Y3HfSb5 (#193) / r2SCAN+rVV10 / mean interband ε2 from 800 to 2500 nm 20
NbRuAu (#63) / r²SCAN / mean interband ε2 from 800 to 2500 nm 37
Pt2B (Pnnm) / r²SCAN / mean interband ε2 from 800 to 2500 nm 13
TaRu2Zn (P4/mmm) / r²SCAN / mean interband ε2 from 800 to 2500 nm 15